Simulation summary

Q: What does RPBE on r2SCAN geometries give for the recoil ejection of OH from the surface of amorphous Al$_2$O$_3$ bearing OH, in a rearranged configuration (OH recoiling as a unit along the outward normal, bound to the surface by 1 O–Al bond, its O initially 0.41 Å below the uppermost atom, 1.11 nm² supercell at 0 K) (remark: not checked against measurements; a learned potential made the glass)?
A: The energy required to fully detach neutral OH without re-optimisation of either fragment is 5.76 eV.

Q: What does binary-encounter-Bethe (BEB) theory on G0W0 levels//ωB97X-D3(BJ) give for gaseous SnH(NH2)3 (name: triamidohydridotin) (remark: this method missed its lab check)?
A: The maximum total electron-impact ionization cross section is 12.9 Å².

Task: estimate the r2SCAN+rVV10 result for antipolar o-HfO$_2$ (Pbca) with 12.5% Al cation substitution compensated by 3.12% vacancies on the O sublattice (in-plane lattice fixed to the polar phase's (111) plane at -2% biaxial strain, most stable orientation of this phase, one Hf$_{28}$Al$_4$O$_{62}$ special quasirandom structure).
Answer: effective coordination number of Al 5.2, average length of bonds to Al 1.922 Å, effective coordination number of Hf 6.6, average length of bonds to Hf 2.113 Å, effective coordination number of O 3.3 and average length of bonds to O 2.083 Å

Task: estimate the r2SCAN result for a Zn atom (bonded to 4 O; 3.43 Å from the defect) at an O vacancy with one H 3.7 Å away (charge -1; as H on metal; the missing O was bonded to 4 Zn; the metals nearest to the vacant site are Zn at 1.3 Å, Zn at 1.7 Å, Zn at 1.7 Å, Zn at 2.8 Å and In at 3.3 Å) in a-InZnO (In:Zn = 1:3) (remark: such values missed their lab check; a learned potential made the glass; it may ionize in a larger cell; metals trap two of the electrons, and in HSE06 such forms are almost never as stable as charge +1; includes a lasting rearrangement of the glass).
Answer: electric quadrupole interaction constant C_Q(⁶⁷Zn) 26.7 MHz and EFG asymmetry parameter η 0.22

Q: What does HSE06 give for an Au-on-Zr substitution (Au$_{Zr}$) in monoclinic zirconium dioxide (P2$_1$/c) (charge 0, spin 1/2, about C1 symmetry, nucleus: Au with 4 O at 1.94 to 2.01 Å, part of the defect, 3.03 Å from the atom with the most spin) (remark: transition-metal guests' couplings missed their lab check; this charge is never the stable one)?
A: The A$_{iso}$(¹⁹⁷Au) is 1.09 MHz and the ¹⁹⁷Au anisotropic hyperfine coupling b (A$_∥$ = a + 2b) is 0.45 MHz.

Task: estimate the r2SCAN+rVV10 with HSE06 band edges result for Ti at an interstitial site (Ti$_{i}$) in orthorhombic antimony triselenide (remark: a lower state may be missing; a charge may not be stable).
Answer: lowest stable charge state -2 e

Task: estimate the r2SCAN result for an O atom (bonded to 2 Ga and 1 Zn; 3.17 Å from the defect) at interstitial H (charge -1; as a hydroxyl; nearest metals Zn at 2.3 Å, Ga at 2.5 Å, Ga at 3.1 Å, Zn at 3.4 Å and Ga at 3.4 Å) in a-GaZnO (Ga:Zn = 2:1) (remark: such values missed their lab check; a learned potential made the glass; metals trap two of the electrons).
Answer: C_Q (e²qQ/h) of ¹⁷O 5.51 MHz and EFG asymmetry parameter η 0.64

Q: What does harmonic transition-state theory on RPBE//rev-vdW-DF2 give for Si$_2$Cl$_6$* → 2 SiCl$_3$* on F-precovered, Si-terminated TaSi$_2$(10$\bar{1}$2) (15.7 F nm⁻²) (A = 1.53 nm²) (remark: the layer has a lower arrangement that the search missed; the barrier may be far too high, as the path may not begin at the reactant's lowest pose; the surface itself rearranges; counts from the reactant's rearranged layer; the top may be too high, as its layer is in a higher form than the reactant's; the search may have missed a lower arrangement of the layer; may include a further rebuilding of the surface; may be too fast, as any rise to the separated fragments isn't counted; further bonds break past the saddle)?
A: The log10 of the probability of reaction per impinging gas molecule at 300 °C, provided the layer does not block it is -54.0.

Q: What does transition-state theory on PBEsol give for a single Nb adatom at an A step (with a square microfacet) of Ru(0001) (remark: the same calculation in r2SCAN+rVV10 missed its lab check on barriers; the prefactor is assumed, and may be tenfold off)?
A: The push-out rate per path for descending the step at 25 °C is 6e+06 s⁻¹, the push-out rate per path for descending the step at 100 °C is 8.2e+07 s⁻¹, the push-out rate per path for descending the step at 250 °C is 1.6e+09 s⁻¹ and the push-out rate per path for descending the step at 400 °C is 8.5e+09 s⁻¹.

Task: estimate the HSE06 on r2SCAN geometries result for an O atom (bonded to 4 In; 3.76 Å from the defect) at an O vacancy (charge 0; the missing O was bonded to 2 In and 1 Ga; nearest metals In at 1.7 Å, In at 1.9 Å, Ga at 2.0 Å, In at 3.6 Å and In at 3.8 Å) in a-InGaO (In:Ga = 2:1) (remark: such values missed their lab check; a learned potential made the glass).
Answer: C_Q (e²qQ/h) of ¹⁷O 3.24 MHz

Q: What does HSE06 give for a complex of a Ta-on-Hf substitution and H at an interstitial site (Ta$_{Hf}$–H$_{i}$) in m-hafnia (total magnetic moment 1 μB for q = +1 and 0 μB for q = 0, metastable configuration at q = +1) (remark: one charge is never the lowest (negative U); a lower electronic state was found; the host also self-traps holes; such energies were too low in their lab check)?
A: The vertical emission energy for radiative hole capture at charge state 0 is 0.75 eV.

Task: estimate the PBE0-D3(BJ)//ωB97X-D3(BJ) result for NiCl$_2$(g) + HN(CH$_3$)$_2$(g) → Ni(N(CH$_3$)$_2$)Cl(g) + HCl(g) (remark: the same calculation in ωB97M-V missed its lab check on transition metals' reaction enthalpies).
Answer: ΔH$_{rxn}$ at 298 K 51.9 kJ/mol

Q: What does PBEsol give for Ta at the coincidence interface of Rh(111) with Ta-terminated WC-type TaN(0001) (one solute atom per 1.00 nm², matched at 16:13 surface cells, rotated by 13.9°, TaN strained by 1.5% and 1.5%) (remark: not checked against measurements; an idealized interface, with no sites tried inside the TaN)?
A: The minimum segregation energy over all sites, relative to a substitutional site in bulk Rh (negative if bound) is 0.14 eV.

Q: What does r2SCAN give for a Ru-on-Zn substitution (Ru$_{Zn}$) in zincite (zinc(II) oxide) (total magnetic moment 4 μB for q = +2 and 5 μB for q = +1, metastable configuration at q = +2)?
A: The mass-weighted structural difference ΔQ = (Σ m$_i$ ΔR_i²)^½ between charge states +2 and +1 is 7.04 amu^½ Å and the largest shift in atomic position between the relaxed +2 and +1 charge states is 0.87 Å.

Q: What does LDA on r2SCAN+rVV10 geometries give for an M-phase (P21/c) Hf$_{0.5}$Zr$_{0.5}$O$_2$ ($\bar{1}$11) film with 6 layers of metal ions and vacuum on both sides (Hf and Zr in alternate planes, with 2 H2O taken up on each face, doped with 2 N for O and 1 O vacancy per 44 Å² cell, dopants in the second cation layer at the face with the higher vacuum level before doping) (remark: the same calculation in r2SCAN+rVV10 missed its lab check)?
A: The segregation energy relative to dopants at the film center (negative when segregation is favored) is -0.063 eV per N.

Q: What does DD-r2SCAN give for a complex of an Al substitutional and a Se substitutional (Al$_{Si}$–Se$_{Si}$) in diamond cubic silicon (Fd$\bar{3}$m) (lowest-energy configuration for each charge state)?
A: The lowest eigenvalue of the elastic dipole tensor in charge state 0 (positive for lattice expansion) is 1.8 eV, the intermediate eigenvalue of the elastic dipole tensor in charge state 0 (positive for lattice expansion) is 7.2 eV and the highest principal component of the elastic dipole tensor, P$_{max}$ (charge state 0, positive for expansion of the host) is 7.2 eV.